At the HSE06 hybrid DFT level, N_O in amorphous Ga-Zn oxide (Ga:Zn = 1:1) (mean over sites) (remark: a learned potential made the glass; not checked against measurements, and a related check on crystals missed; the RPA puts such levels lower in energy) shows a charge-state transition level (+1/-1) under the CBM of 1.41 eV.

According to HSE06 (relaxed in HSE06), F on O's site in amorphous InGaZnO4 (cooled at 3 K/ps) (at an O site originally bonded to Ga at 1.89 Å, Ga at 1.89 Å, Ga at 1.92 Å) (remark: a learned potential made the glass; not checked against measurements; one site in one model; one of its charges may have a lower form; includes a lasting rearrangement of the glass) has a charge-state transition level (+1/-1) under the CBM of -0.76 eV.

According to DD-PBE0, O_i in a-Ga-Zn-O (Ga:Zn = 1:2) (at a site where it rests at charge 0 as a peroxide ion, with O bonded to Zn at 1.97 Å, Zn at 2.04 Å, Zn at 2.20 Å, and O bonded to Zn at 2.01 Å, Ga at 2.20 Å, Zn at 2.50 Å) (remark: a learned potential made the glass; not checked against measurements, and a related check on crystals missed; one site in one model) has a charge-state transition level (0/-2) under the CBM of 1.62 eV.

According to DD-PBE0, self-trapped holes (a peroxide at charge +2) in amorphous In-Zn oxide (In:Zn = 5:1) (on atoms within a few Å of an O site at the top of the valence band, originally bonded to In at 2.16 Å, In at 2.16 Å, In at 2.25 Å, In at 2.49 Å) (remark: a learned potential made the glass; not checked against measurements, and a related check on crystals missed; one site in one model) has a charge-state transition level (+2/0) under the CBM of 1.38 eV and a charge-state transition level (+2/0) referenced to the VBM of 1.28 eV.